Computed values

IrScBa2O6 in Fm-3m, point defect V_O^{×}, 30-atom supercell by HSE06 hybrid DFT → DOS near E_F (about ±0.4 eV) 0.096 states/eV per atom, degree of spin polarisation around E_F -99.76 %, total spin moment per cell 6 μB, largest on-site spin moment 1.280 μB
Ga4Cu2NiSr(10-10) in R-3m, d_slab = 4.7 Å by HSE06 hybrid DFT → electron work function 3.67 eV
CdBa(110) in Pm-3m, d_slab = 11.7 Å by HSE06 hybrid DFT → electron work function 2.51 eV
RuTeSe in P2/m by GGA-PBEsol → calculated energy gap 0.00 eV
GaAgRbF6 in C2 by GGA-PBEsol → smallest interatomic separation 1.849 angstrom
PdPt3Hf2(110) in P4mm, d_slab = 4.8 Å by HSE12s (remark: doubtful: it includes the strain energy of another functional's geometry) → surface energy 1.57 J/m^2
Fe3PdNi4 in Pmma, Ru substituting for Fe (site 3 of 3), 1 in 12 by PET-OMat-S (machine-learned potential) → substitutional energy 0.69 eV
TcP3 in Pnma, (010) surface, 6.1 Å film by GGA-PBEsol → surface energy 1.72 J/m^2
tetragonal MoFeSr2O6(100) in I4/m, d_slab = 11.0 Å by DFT-LDA → electron work function 4.34 eV
Sc2As(101) in P4/nmm, d_slab = 13.9 Å by r2SCAN meta-GGA → mean distance to the closest neighbouring atom 2.762 angstrom, slab thickness between the outermost nuclei 12.76 angstrom, smallest interatomic separation 2.623 angstrom
Cu2SiSe3 in Cc, (010) surface, 17.4 Å film by TASK → EA 4.44 eV
ordered Mg0.5Zn0.5S in P-4m2, point defect He_i^{×}, +1.5% biaxial (001) strain, 32-atom supercell, elemental reference states by HSE06 hybrid DFT (remark: doubtful: it includes the strain energy of another functional's geometry) → formation enthalpy 0.70 eV